Computed values

At the DFT-r2SCAN level, an O atom (bonded to 1 In and 3 Zn; 3.30 Å from the defect) at interstitial H (charge -1; as a hydroxyl; nearest metals Zn at 2.6 Å, In at 2.6 Å, In at 2.9 Å, In at 2.9 Å and In at 3.0 Å) in a-InGaZnO (In:Ga:Zn = 2:1:2) (remark: not checked against measurements; a learned potential made the glass; it may ionize in a larger cell; metals trap two of the electrons, and in HSE06 such forms are almost never as stable as charge +1; without the cell's charged background, about 0.2 eV higher per unit of positive charge; with the core hole its sign may differ) shows an O 1s binding energy shift in the initial-state approximation, relative to the O mean in the pristine film of 0.02 eV and an initial-state O 1s core-level binding energy shift relative to the same atom in the defect-free structure of 0.02 eV.

At the rev-vdW-DF2 level, atomic O adsorbed on Ru(10-15) precovered with 0.6 cymene per nm² (1.69 nm² cell, cymene: p-cymene) (remark: this method missed its lab check on clean surfaces; the search may have missed a lower arrangement of the layer) shows an E_form using H₂O gas and H₂ gas as references of -0.80 eV.

According to DFT-HSE06, lithium at the gallium position neighboring a lithium interstitial in GaN (charge +1, spin 1, about Cs symmetry, nucleus: Ga with 4 N at 1.93 to 1.94 Å, 1.94 Å from the atom with the most spin) (remark: the isotropic part lacks core polarization) has a Fermi contact term for ⁶⁹Ga of -46.2 MHz and a ⁶⁹Ga anisotropic hyperfine parameter b (A∥ = a + 2b) of 0.75 MHz.

At the optB88-vdW//rev-vdW-DF2 level, the reaction SiHCl3* → SiCl3* + H* on Si-terminated MnP-type RhSi(011) (axes b < a < c) precovered with 3.8 PF3 per nm² (periodic surface cell of 1.58 square nanometres) (remark: the same calculation in rev-vdW-DF2 missed its lab check on clean surfaces' barriers; it binds differently on the clean surface) shows a transition-state destabilisation relative to the clean surface, both energies referenced to the gas (positive = less stable) of 0.33 eV.

At the LDA on r2SCAN+rVV10 geometries level, an m-HfO₂ (001) slab in vacuum (P21/c, 6 cation layers) (2×1 cell, bare, 1 La on Hf sites and 1 F on O sites per 53 Å² cell, dopants in the outermost cation layer) (remark: the same calculation in r2SCAN+rVV10 missed its lab check) shows an E_seg vs. slab center (negative favors segregation) of -2.994 eV per La.

According to ωB97M-V//ωB97X-D3(BJ), an intermediate of the gas-phase reaction Hf(N(CH3)2)3Cp + cyclo[NHSiH2NHSiH2] → Hf(NHSiH2NHSiH2N(CH3)2)(N(CH3)2)2Cp (singlet, with both the old and the new bonds, off the path; second reactant: a molecular model of a silazane ring of two Si; surface modeled: silicon nitride) (remark: not checked against measurements; a structure keeps a stray imaginary mode) has a relative enthalpy at 298 K (vs. separated reactants) of -61.4 kJ mol⁻¹.

According to PBE0-D3(BJ)/SMD//B3LYP-D4, the aqueous reaction of HF with SiF₃–NHSiF₃ (a molecular model of silicon nitride) to cleave the Si–N linkage (3 additional explicit water molecules, 1 M etchant, associative mechanism) (remark: this method missed its lab check; the change with temperature is unreliable; ωB97M-V's Si-N barriers are far below those from measured etch rates) has a log₁₀(k_TST/s⁻¹) per bond (80 °C, [etchant] = 1 M) of 7.3.

According to LAK on r2SCAN geometries, an O atom (neighbours Zn at 1.91 Å (which has 4 O), In at 2.09 Å (5 O), In at 2.21 Å (5 O), In at 2.46 Å (5 O); 2.91 Å from the defect) at an O vacancy holding one H (charge +1; as H on metal; the missing O was bonded to 3 In and 2 Zn; nearest metals Zn at 1.9 Å, In at 2.1 Å, In at 2.5 Å, In at 2.7 Å and Zn at 2.7 Å) in amorphous indium-zinc oxide (1:2 In:Zn) (remark: such values missed their lab check; a learned potential made the glass) has an electric quadrupole coupling constant C_Q of the O-17 nucleus of -3.63 MHz and an asymmetry parameter of the nuclear quadrupole interaction of 0.84.